Q: What does r2SCAN+U give for MnThNb2O8 in C2?
A: The formation energy from the elements is -3.17 eV per atom.

Task: estimate the DFT (r2SCAN) result for cubic MnCoRhSb in F-43m.
Answer: formation energy from the elements -0.33 eV per atom

Task: estimate the DFT (PBE) result for Zr3Os5Al in R-3m.
Answer: formation energy from the elements -0.43 eV per atom

Task: estimate the hybrid DFT (HSE06) result for monoclinic ordered CoI1.5Cl0.5 in C2.
Answer: formation energy from the elements -0.79 eV per atom

Q: What does DFT (PBE) give for LaPt3Be2 in P6/mmm?
A: The formation energy from the elements is -0.95 eV per atom.

In the lab, CuBr (sphalerite, F-43m) shows a formation enthalpy of -104.6 kJ/mol.
Q: What does r2SCAN+D4 give for CuBr in R3m?
A: The formation energy from the elements is -0.23 eV per atom.

Experiment gives LaN (Fm-3m) a formation enthalpy of -301.7 kJ/mol (298 K).
Task: estimate the DFT (r2SCAN) result for rock-salt LaN in Fm-3m.
Answer: formation energy from the elements -1.53 eV per atom

Q: What does DFT (r2SCAN) give for trigonal LaThO2N in P3m1?
A: The formation energy from the elements is -3.10 eV per atom.

Task: estimate the DFT (r2SCAN) result for cubic Ce3PbB in Pm-3m.
Answer: formation energy from the elements -0.38 eV per atom

Q: What does DFT (PBE) give for tetragonal NbMoN in P4/nmm?
A: The formation energy from the elements is -0.77 eV per atom.

Task: estimate the DFT (r2SCAN) result for tetragonal LaYIr4P4 in P4mm.
Answer: formation energy from the elements -1.11 eV per atom

Task: estimate the DFT (PBEsol) result for elpasolite Cs2NaInF6.
Answer: formation energy from the elements -2.76 eV per atom

Q: What does r2SCAN+rVV10 give for cubic K2AgBiCl6 in Fm-3m?
A: The formation energy from the elements is -1.52 eV per atom.

Task: estimate the DFT (PBE) result for cubic Co7Ir in Fm-3m.
Answer: formation energy from the elements 0.03 eV per atom

Q: What does DFT (r2SCAN) give for triclinic Hg6Ge3Se11 in P1 (spin polarisation off)?
A: The formation energy from the elements is -0.23 eV per atom.

Task: estimate the r2SCAN+rVV10 result for tetragonal Tl4SnSe3 in I4/mcm.
Answer: formation energy from the elements -0.41 eV per atom

Q: What does DFT (r2SCAN) give for rhombohedral Mg2Ru5Sn2Sb in R-3m?
A: The formation energy from the elements is -0.19 eV per atom.

Task: estimate the r2SCAN+U result for RbFeCl4 in Cmcm.
Answer: formation energy from the elements -1.43 eV per atom

Task: estimate the DFT (r2SCAN) result for cubic Cs2NaTlF6 in Fm-3m.
Answer: formation energy from the elements -2.69 eV per atom

Task: estimate the DFT (r2SCAN) result for Fe3Cr5O12 in R3.
Answer: formation energy from the elements -2.13 eV per atom

Task: estimate the r2SCAN+rVV10 result for tetragonal CuCd2GaTe4 in I-42m.
Answer: formation energy from the elements -0.39 eV per atom

Task: estimate the DFT (r2SCAN) result for spinel MgTi2S4 in Fd-3m.
Answer: formation energy from the elements -1.58 eV per atom

Q: What does r2SCAN+rVV10 give for orthorhombic CrB2O3F2 in Cmc21?
A: The formation energy from the elements is -2.63 eV per atom.

Q: What does DFT (r2SCAN) give for RuOsTe4 in P21/c?
A: The formation energy from the elements is -0.27 eV per atom.

Experiment gives Ag2O (Pn-3m) a formation enthalpy of -30.6 kJ/mol, or -0.106 eV/atom (298 K).
Task: estimate the DFT (PBE) result for cuprite-type silver oxide.
Answer: formation energy from the elements -0.09 eV per atom

Q: What does DFT (r2SCAN) give for α′-NaV2O5?
A: The formation energy from the elements is -2.57 eV per atom.

Task: estimate the DFT (r2SCAN) result for trigonal NaMnTe2 in P312.
Answer: formation energy from the elements -0.66 eV per atom

Q: What does r2SCAN+rVV10 give for monoclinic ArNiF4 in P21/c?
A: The formation energy from the elements is -1.31 eV per atom.

Q: What does DFT (r2SCAN) give for cubic LiFePd2 in Fm-3m?
A: The formation energy from the elements is -0.28 eV per atom.

Q: What does DFT (r2SCAN) give for tetragonal Na2FeGeS4 in I-42m?
A: The formation energy from the elements is -0.83 eV per atom.

Task: estimate the r2SCAN+rVV10 result for monoclinic Ba2(CN2)Cl2 in C2/m.
Answer: formation energy from the elements -1.88 eV per atom

Q: What does DFT (r2SCAN) give for rhombohedral LiMn3Te4 in R-3m?
A: The formation energy from the elements is -0.62 eV per atom.